Computed values

trigonal Cd6Te5Se in P31m, no. 157 by WC (remark: doubtful: it includes the strain energy of another functional's geometry) => energy of mixing from CdSe and CdTe in the P63mc structure 3.769 meV/atom
Cd3Te2Se in Cmc21 by B1WC (remark: doubtful: it includes the strain energy of another functional's geometry) => energy of mixing from CdSe and CdTe in the P63mc structure 5.312 meV/atom